At the r²SCAN level, crystalline Re<sub>3</sub>Ti/a-HfSiO<sub>4</sub>, interfacial oxygen 4.5 nm⁻² (remark: a learned potential made the glass; this method failed its lab check) shows an effective metal work function of 4.768 eV. At the r²SCAN level, crystalline HfVN<sub>2</sub>/a-Al<sub>2</sub>O<sub>3</sub>, interfacial oxygen 7 nm⁻² (remark: a learned potential made the glass; this method failed its lab check) shows an effective metal work function of 5.319 eV. According to r²SCAN, crystalline TiC/a-HfO<sub>2</sub>, interfacial oxygen 7 nm⁻² (remark: a learned potential made the glass; this method failed its lab check) has an effective metal work function of 3.923 eV. At the r²SCAN level, Ta<sub>3</sub>Pd/a-ZrO<sub>2</sub> (remark: a learned potential made the glass; this method failed a lab check: effective work function on HfO₂) shows an effective metal work function of 3.959 eV.